Simulation summary

At the scalar-relativistic ωB97M-V level, the isolated neutral Rb–W diatomic system (lowest state found, impact parameter b = 0, vs. E_cm) (remark: not checked against measurements) shows a minimum internuclear distance at a collision energy of 300 eV of 0.938 Å, a minimum internuclear distance at a collision energy of 1000 eV of 0.691 Å and a minimum internuclear distance at a collision energy of 3000 eV of 0.510 Å.